DFT results

the orthorhombic NiGe (100) surface (space group Pnma) (10.8 Å thick film) was studied in PBE, where its E_vac − E_F equals 4.62 eV.
Within PBEsol, the (010) surface of Pt2GeSi (space group P21/m) (3.6 Å film) is found to have an E_vac − E_F of 4.89 eV.